crystal, system, method, remark, nuclear quadrupole coupling constant C_Q of ¹⁷O [MHz]
amorphous InGaZnO4 with a low mass density of 4.75 g cm⁻³, "O atom (bonded to 1 In and 2 Zn at 1.87 to 2.05 Å), defect-free, quenched sample 2", r2SCAN with semicore states, such values missed their lab check; a learned potential made the glass, 6.25